First-principles data

[HSE06] trigonal LaCuZnAs₂ (P3m1, No. 156): theoretical least direct gap = 1.11 eV
[r²SCAN] monoclinic CdGaAlTe₄ (Pc, No. 7): volume = 33.0 Å³/atom
[r²SCAN] tetragonal Rb₂HfOF₄ (P4/mmm, No. 123): electronic permittivity by r2SCAN = 2.20
[r2SCAN+U] orthorhombic LiVO₂(SO₄) (Pna2₁, No. 33): volume = 12.3 Å³/atom
[r²SCAN] tetragonal CsRbInGa₂ (I4/mmm, No. 139): shear modulus = 13 GPa, Young's modulus = 30 GPa
[HSE06] cubic LiClO₄ (P-43m, No. 215): theoretical least direct gap = 8.51 eV, density = 2.55 g/cm³, energy above competing phases = 208 meV/atom [expt.: LiClO4 (orthorhombic, Pnma): density 2.428 g/cm³]
[PBE] Rb2Ti2O5 (C2/m): theoretical least direct gap = 3.41 eV
[r²SCAN] chalcopyrite ZnGeP₂ (I-42d, No. 122): density = 4.17 g/cm³, energy above competing phases = -40 meV/atom, cohesive energy = 3.32 eV/atom [expt.: density 4.17 g/cm³ (chalcopyrite)]
[r2SCANh] LiSrP7 (P213): magnetic moment = 0.00 μB/atom
[r2SCAN+U] monoclinic Cr₃F₇ (C2/m, No. 12): largest atomic moment = 2.91 μB, magnetisation = 0.00 T, lead of parallel spins over the best other order = -66.4 meV per magnetic atom
[r2SCAN+U] monoclinic MnCl₂ (P2/m, No. 10): density = 3.04 g/cm³, energy above competing phases = 14 meV/atom [expt.: MnCl2 (scacchite, R-3m): density 3.04 g/cm³ (calculated from measured cell, X-ray density)]
[r²SCAN] monoclinic RbAgCuF₆ (C2/c, No. 15): largest altermagnetic splitting = 0.13 eV, mean altermagnetic splitting = 0.031 eV, lead of the best altermagnetic order over the best other = 10.4 meV per magnetic atom